magnesium zinc oxide MgZn₇O₈ (#156), -1.5% biaxial strain in the (0001) plane by DFT-PBEsol => lowest optical phonon at the zone centre (negative if imaginary) 85.22 cm⁻¹
La2AgGa3 (P3m1) by DFT-PBEsol => density 7.144 g/cm³, mean distance to the nearest neighbour 2.832 Å, lattice constant a 4.571 Å, lattice constant c 7.643 Å, mean distance from the Ga site to its first shell of neighbours 3.009 Å